Simulation summary

HSE06 on r2SCAN geometries gives an O atom (of a hydroxyl; neighbours Ga at 1.89 Å (which has 5 O), In at 2.27 Å (6 O), Ga at 2.31 Å (5 O); H at 1.002 Å; 1.0 Å from the defect) at interstitial H (charge +1; as a hydroxyl; nearest metals Ga at 2.5 Å, Ga at 2.6 Å, Ga at 2.7 Å, In at 2.8 Å and Zn at 2.8 Å) in InGaZnO$_4$ quenched into the amorphous state at 270 K ps⁻¹ (remark: such values missed their lab check; a learned potential made the glass) a NQCC C_Q for ¹⁷O of -5.01 MHz and an asymmetry η$_Q$ of the quadrupole coupling tensor of 0.72.